DFT results

## PtIrNi6 [P4/mmm, #123]
r²SCAN results
nickel 3d occupation number per atom: 8.7
centroid of the occupied Ni 3d PDOS (EF = 0): -2.34 eV
iridium 5d occupation number per atom: 8.1
centroid of the occupied Ir 5d PDOS (EF = 0): -3.41 eV
platinum 5d occupation number per atom: 9.1
centroid of the occupied Pt 5d PDOS (EF = 0): -3.87 eV

## FeW4Nb5 [P4/mmm, #123]
r²SCAN results
niobium 4d occupation number per atom: 4.3
centroid of the occupied Nb 4d PDOS (EF = 0): -2.27 eV
tungsten 5d occupation number per atom: 4.9
centroid of the occupied W 5d PDOS (EF = 0): -2.10 eV
iron 3d occupation number per atom: 6.7
centroid of the occupied Fe 3d PDOS (EF = 0): -2.25 eV

## C26H24Br2CuN4O8 [P-1, #2]
r2SCAN+rVV10 results
carbon 2p occupation number per atom: 2.6
centroid of the occupied C 2p PDOS (E_VBM = 0): -5.43 eV
oxygen 2p occupation number per atom: 4.8
centroid of the occupied O 2p PDOS (E_VBM = 0): -3.70 eV
bromine 4p occupation number per atom: 5.0
centroid of the occupied Br 4p PDOS (E_VBM = 0): -2.62 eV

## Ga3IrRh2 [P4/mmm, #123]
r²SCAN results
rhodium 4d occupation number per atom: 8.4
centroid of the occupied Rh 4d PDOS (EF = 0): -3.32 eV
iridium 5d occupation number per atom: 8.1
centroid of the occupied Ir 5d PDOS (EF = 0): -3.68 eV
gallium 4s occupation number per atom: 1.0
centroid of the occupied Ga 4s PDOS (EF = 0): -8.49 eV